| compound | symmetry | system | method | remark | electron affinity [eV] |
|---|---|---|---|---|---|
| ScSbTe3(010) surface | No. 62 | 8.4 Å thick | r²SCAN | - | 4.18 |
| Cs2GeI4(100) surface | No. 139 | 8.7 Å thick | r²SCAN | - | 3.71 |
| Ag2TeS(100) surface | No. 36 | 6.7 Å thick | HSE12s | doubtful: this k-mesh is coarse for a metal | 3.97 |
| Li2HCl | R-3m | (11-20) surface, 8.3 Å film | DFT-LDA | - | 2.08 |
| Sn2Ge3S2Se3(010) surface | No. 8 | 5.9 Å thick | HSEsol | - | 4.01 |
| CdGaAsS | R3m | (11-20) surface, 16.2 Å film | DFT-LDA | - | 4.55 |
| KLiS(11-20) surface | No. 194 | 6.2 Å thick | BEEF-vdW | - | 2.56 |
| HgZn4S3Se2(100) surface | No. 44 | 7.9 Å thick | TASK | - | 3.47 |
| orthorhombic lutetium orthoaluminate(001) surface | - | 5.1 Å thick | HSE | - | 1.90 |
| hexagonal tripotassium bismuthide(0001) surface | No. 194 | 5.4 Å thick | DFT-LDA | - | 1.34 |
| Ga2TeS | No. 12 | 2D sheet, 2 ML | PBEsol+D3(BJ) | - | 4.24 |
| CsBeF3(100) surface | No. 19 | 9.6 Å thick | r2SCAN-L | - | 0.46 |
| CrBr2 (chromous bromide) | No. 136 | (001) face, 3.7 Å thick | vdW-DF2 | - | 5.25 |
| Ga2Al2NP3 | R3m | (11-20) surface, 3.7 Å film | r2SCAN+D3(BJ) | - | 3.40 |
| Tl4InBr5(100) surface | No. 87 | 5.2 Å thick | GGA-PBEsol | - | 2.88 |
| Ca5S4Se(110) surface | No. 12 | 7.6 Å thick | GGA-PBEsol | - | 2.39 |